First-principles data

We ran HSE06 hybrid DFT on a H interstitial in zinc-blende Si0.5Ge0.5 (ordered phase of the alloy, minimum-energy defect configuration at each q) (remark: not checked against measurements) and found that its ΔE^f (q = +1, E_F = E_v, hydrostatic, ΔV/V_0 = -1.5%) is 88 meV, its ΔE^f (q = +1, E_F = E_v, hydrostatic, ΔV/V_0 = +1.5%) is -84 meV, its change in defect formation energy at -2% biaxial strain in the (001) plane, most favorable orientation, charge state +1, Fermi level at the VBM is 245 meV, its change in defect formation energy at +2% biaxial strain in the (001) plane, most favorable orientation, charge state +1, Fermi level at the VBM is 24 meV, its E_form(ε = -1%) − E_form(ε = 0), uniaxial σ ∥ [110], q = +1, E_F = E_V, lowest-energy orientation is 91 meV and its E_form(ε = +1%) − E_form(ε = 0), uniaxial σ ∥ [110], q = +1, E_F = E_V, lowest-energy orientation is -11 meV.
We ran HSE06 hybrid DFT on a substitutional Al impurity in cubic diamond (C) (charge-state-specific ground-state geometry) and found that its ΔE^f (q = -1, E_F = E_v, hydrostatic, ΔV/V_0 = -1.5%) is 450 meV, its ΔE^f (q = -1, E_F = E_v, hydrostatic, ΔV/V_0 = +1.5%) is -442 meV, its change in defect formation energy at -2% biaxial strain in the (001) plane, most favorable orientation, charge state -1, Fermi level at the VBM is 904 meV, its change in defect formation energy at +2% biaxial strain in the (001) plane, most favorable orientation, charge state -1, Fermi level at the VBM is -1296 meV, its E_form(ε = -1%) − E_form(ε = 0), uniaxial σ ∥ [110], q = -1, E_F = E_V, lowest-energy orientation is 206 meV and its E_form(ε = +1%) − E_form(ε = 0), uniaxial σ ∥ [110], q = -1, E_F = E_V, lowest-energy orientation is -322 meV.
We ran HSE06 hybrid DFT on a magnesium divacancy (V_Mg–V_Mg) in MgO (charge-state-specific ground-state geometry) (remark: the supercell may bias an open shell's anisotropy; not checked against measurements) and found that its ΔE^f (q = -2, E_F = E_v, hydrostatic, ΔV/V_0 = -1.5%) is 103 meV, its ΔE^f (q = -2, E_F = E_v, hydrostatic, ΔV/V_0 = +1.5%) is -114 meV, its change in defect formation energy at -2% biaxial strain in the (001) plane, most favorable orientation, charge state -2, Fermi level at the VBM is 24 meV, its change in defect formation energy at +2% biaxial strain in the (001) plane, most favorable orientation, charge state -2, Fermi level at the VBM is -322 meV, its E_form(ε = -1%) − E_form(ε = 0), uniaxial σ ∥ [110], q = -2, E_F = E_V, lowest-energy orientation is -74 meV and its E_form(ε = +1%) − E_form(ε = 0), uniaxial σ ∥ [110], q = -2, E_F = E_V, lowest-energy orientation is -182 meV.
We ran HSE06 hybrid DFT on a substitutional Mn impurity in Si (charge-state-specific ground-state geometry) and found that its ΔE^f (q = -1, E_F = E_v, hydrostatic, ΔV/V_0 = -1.5%) is 52 meV, its ΔE^f (q = -1, E_F = E_v, hydrostatic, ΔV/V_0 = +1.5%) is -55 meV, its change in defect formation energy at -2% biaxial strain in the (001) plane, most favorable orientation, charge state -1, Fermi level at the VBM is -126 meV, its change in defect formation energy at +2% biaxial strain in the (001) plane, most favorable orientation, charge state -1, Fermi level at the VBM is -432 meV and its E_form(ε = +1%) − E_form(ε = 0), uniaxial σ ∥ [110], q = -1, E_F = E_V, lowest-energy orientation is -101 meV.
When the C–B complex (C_O–B_Si) in α-quartz SiO2 (P3_221) (charge-state-specific ground-state geometry) is calculated with HSE06 hybrid DFT (remark: the supercell may bias an open shell's anisotropy; not checked against measurements), the ΔE^f (q = -1, E_F = E_v, hydrostatic, ΔV/V_0 = -1.5%) is -4 meV, the ΔE^f (q = -1, E_F = E_v, hydrostatic, ΔV/V_0 = +1.5%) is 0 meV, the E_form(ε_biax = -2%) − E_form(ε_biax = 0), (001) plane, q = -1, E_F = E_V is 6 meV, the E_form(ε_biax = +2%) − E_form(ε_biax = 0), (001) plane, q = -1, E_F = E_V is -31 meV, the E_form(ε = -1%) − E_form(ε = 0), uniaxial σ ∥ [100], q = -1, E_F = E_V, lowest-energy orientation is -17 meV and the E_form(ε = +1%) − E_form(ε = 0), uniaxial σ ∥ [100], q = -1, E_F = E_V, lowest-energy orientation is -34 meV.
We ran HSE06 hybrid DFT on P replacing N in AlN (charge-state-specific ground-state geometry) (remark: not checked against measurements) and found that its ΔE^f (q = +2, E_F = E_v, hydrostatic, ΔV/V_0 = -1.5%) is 274 meV, its ΔE^f (q = +2, E_F = E_v, hydrostatic, ΔV/V_0 = +1.5%) is -270 meV, its E_form(ε_biax = -2%) − E_form(ε_biax = 0), (001) plane, q = +2, E_F = E_V is 399 meV, its E_form(ε_biax = +2%) − E_form(ε_biax = 0), (001) plane, q = +2, E_F = E_V is -383 meV, its E_form(ε = -1%) − E_form(ε = 0), uniaxial σ ∥ [100], q = +2, E_F = E_V, lowest-energy orientation is 44 meV and its E_form(ε = +1%) − E_form(ε = 0), uniaxial σ ∥ [100], q = +2, E_F = E_V, lowest-energy orientation is -96 meV.
When the vacancy–C complex (V_O–C_Al) in alpha-Al2O3 (R-3c) (charge-state-specific ground-state geometry) is calculated with HSE06 hybrid DFT (remark: not checked against measurements), the ΔE^f (q = +1, E_F = E_v, hydrostatic, ΔV/V_0 = -1.5%) is 26 meV, the ΔE^f (q = +1, E_F = E_v, hydrostatic, ΔV/V_0 = +1.5%) is -42 meV, the E_form(ε_biax = -2%) − E_form(ε_biax = 0), (001) plane, q = +1, E_F = E_V is -178 meV, the E_form(ε_biax = +2%) − E_form(ε_biax = 0), (001) plane, q = +1, E_F = E_V is 239 meV, the E_form(ε = -1%) − E_form(ε = 0), uniaxial σ ∥ [100], q = +1, E_F = E_V, lowest-energy orientation is -38 meV and the E_form(ε = +1%) − E_form(ε = 0), uniaxial σ ∥ [100], q = +1, E_F = E_V, lowest-energy orientation is 31 meV.
When a silicon–carbon divacancy (V_Si–V_C) in 3C-SiC (charge-state-specific ground-state geometry) is calculated with HSE06 hybrid DFT (remark: not checked against measurements), the ΔE^f (q = -1, E_F = E_v, hydrostatic, ΔV/V_0 = -1.5%) is -40 meV, the ΔE^f (q = -1, E_F = E_v, hydrostatic, ΔV/V_0 = +1.5%) is 16 meV, the change in defect formation energy at -2% biaxial strain in the (001) plane, most favorable orientation, charge state -1, Fermi level at the VBM is -341 meV, the change in defect formation energy at +2% biaxial strain in the (001) plane, most favorable orientation, charge state -1, Fermi level at the VBM is -285 meV, the E_form(ε = -1%) − E_form(ε = 0), uniaxial σ ∥ [110], q = -1, E_F = E_V, lowest-energy orientation is -150 meV and the E_form(ε = +1%) − E_form(ε = 0), uniaxial σ ∥ [110], q = -1, E_F = E_V, lowest-energy orientation is -76 meV.
We ran HSE06 hybrid DFT on the O–H complex (O_i–H_i) in β-Ga2O3 (charge-state-specific ground-state geometry) (remark: not checked against measurements) and found that its ΔE^f (q = +1, E_F = E_v, hydrostatic, ΔV/V_0 = -1.5%) is 188 meV, its ΔE^f (q = +1, E_F = E_v, hydrostatic, ΔV/V_0 = +1.5%) is -182 meV, its E_form(ε_biax = -2%) − E_form(ε_biax = 0), (001) plane, q = +1, E_F = E_V is 396 meV, its E_form(ε_biax = +2%) − E_form(ε_biax = 0), (001) plane, q = +1, E_F = E_V is -259 meV, its change in defect formation energy at -1% strain under uniaxial stress along [100], charge state +1, Fermi level at the VBM is 18 meV and its change in defect formation energy at +1% strain under uniaxial stress along [100], charge state +1, Fermi level at the VBM is -16 meV.
When F on O's site next to N on O's site in HfO2 (Pca21) (in its lowest form at each charge) is calculated with HSE06 hybrid DFT (remark: not checked against measurements), the ΔE^f (q = -2, E_F = E_v, hydrostatic, ΔV/V_0 = -1.5%) is 165 meV, the ΔE^f (q = -2, E_F = E_v, hydrostatic, ΔV/V_0 = +1.5%) is -163 meV, the E_form(ε_biax = -2%) − E_form(ε_biax = 0), (001) plane, q = -2, E_F = E_V is -5 meV, the E_form(ε_biax = +2%) − E_form(ε_biax = 0), (001) plane, q = -2, E_F = E_V is -136 meV, the change in defect formation energy at -1% strain under uniaxial stress along [100], charge state -2, Fermi level at the VBM is -15 meV and the change in defect formation energy at +1% strain under uniaxial stress along [100], charge state -2, Fermi level at the VBM is 4 meV.
When a vacancy of Zr in HfZrO4 (Pc) (an ordered alloy, in its lowest form at each charge) is calculated with HSE06 hybrid DFT (remark: not checked against measurements), the ΔE^f (q = -2, E_F = E_v, hydrostatic, ΔV/V_0 = -1.5%) is 106 meV, the ΔE^f (q = -2, E_F = E_v, hydrostatic, ΔV/V_0 = +1.5%) is -117 meV, the E_form(ε_biax = -2%) − E_form(ε_biax = 0), (001) plane, q = -2, E_F = E_V is -154 meV, the E_form(ε_biax = +2%) − E_form(ε_biax = 0), (001) plane, q = -2, E_F = E_V is -27 meV, the change in defect formation energy at -1% strain under uniaxial stress along [100], charge state -2, Fermi level at the VBM is -95 meV and the change in defect formation energy at +1% strain under uniaxial stress along [100], charge state -2, Fermi level at the VBM is 81 meV.
When Cu on Zr's site in monoclinic ZrO2 (P21/c) (in its lowest form at each charge) is calculated with HSE06 hybrid DFT (remark: not checked against measurements), the ΔE^f (q = -3, E_F = E_v, hydrostatic, ΔV/V_0 = -1.5%) is 155 meV, the ΔE^f (q = -3, E_F = E_v, hydrostatic, ΔV/V_0 = +1.5%) is -128 meV, the E_form(ε_biax = -2%) − E_form(ε_biax = 0), (001) plane, q = -3, E_F = E_V is 540 meV, the E_form(ε_biax = +2%) − E_form(ε_biax = 0), (001) plane, q = -3, E_F = E_V is -436 meV, the change in defect formation energy at -1% strain under uniaxial stress along [100], charge state -3, Fermi level at the VBM is 139 meV and the change in defect formation energy at +1% strain under uniaxial stress along [100], charge state -3, Fermi level at the VBM is -148 meV.
We ran HSE06 hybrid DFT on a H interstitial in sinoite (Si2N2O) (charge-state-specific ground-state geometry) (remark: not checked against measurements) and found that its ΔE^f (q = +1, E_F = E_v, hydrostatic, ΔV/V_0 = -1.5%) is -50 meV, its ΔE^f (q = +1, E_F = E_v, hydrostatic, ΔV/V_0 = +1.5%) is 34 meV, its E_form(ε_biax = -2%) − E_form(ε_biax = 0), (001) plane, q = +1, E_F = E_V is -179 meV, its E_form(ε_biax = +2%) − E_form(ε_biax = 0), (001) plane, q = +1, E_F = E_V is 48 meV, its change in defect formation energy at -1% strain under uniaxial stress along [100], charge state +1, Fermi level at the VBM is -31 meV and its change in defect formation energy at +1% strain under uniaxial stress along [100], charge state +1, Fermi level at the VBM is 28 meV.
When Ga replacing Si in beta-Si3N4 (charge-state-specific ground-state geometry) is calculated with HSE06 hybrid DFT (remark: not checked against measurements), the ΔE^f (q = -1, E_F = E_v, hydrostatic, ΔV/V_0 = -1.5%) is 162 meV, the ΔE^f (q = -1, E_F = E_v, hydrostatic, ΔV/V_0 = +1.5%) is -160 meV, the E_form(ε_biax = -2%) − E_form(ε_biax = 0), (001) plane, q = -1, E_F = E_V is 294 meV, the E_form(ε_biax = +2%) − E_form(ε_biax = 0), (001) plane, q = -1, E_F = E_V is -308 meV, the E_form(ε = -1%) − E_form(ε = 0), uniaxial σ ∥ [100], q = -1, E_F = E_V, lowest-energy orientation is 19 meV and the E_form(ε = +1%) − E_form(ε = 0), uniaxial σ ∥ [100], q = -1, E_F = E_V, lowest-energy orientation is -58 meV.